DFT results

Zn on Hf's site near the interface of amorphous HfO2 on amorphous InGaZn4O7 (1.0 Å into the amorphous HfO2 from interface 2, at a site bonded to 7 O) was studied in HISS (remark: one site in one model; includes a wider rearrangement of the stack; involves a charge at which the stack's own anions bond to each other; not converged with the cell's size; the same calculation in HSE06 missed its lab check), where its transition level above valence band of amorphous InGaZn4O7 (+2/0) equals 2.06 eV. V_O with added N near the a-Al₂O₃/a-InGaZn₄O₇ interface (1.0 angstroms inside the InGaZn₄O₇ (amorphous) from interface 1) was studied in TASK (remark: one site in one model; one charge is only metastable; includes a wider rearrangement of the stack; the same calculation in HSE06 missed its lab check), where its transition level above valence band of amorphous InGaZn4O7 (+4/+3) equals -1.08 eV.